First-principles data

Compound, Case, Method, Remark, Calculated width of the largest electronic gap close to EF [eV], Calculated E_LUMO − E_HOMO [eV], Total spin magnetic moment of the cell [μB], Highest spin moment of any atom [μB], measured
SC16 GaAs, "W replacing Ga, site fraction 1/16", HSE06, "doubtful: the moment doesn't fit the electron count, so bands are partly filled on this k-mesh", 0.416, 0.000, 2.75, 1.587, undoped GaAs (F-43m): band gap 1.42 eV (300 K)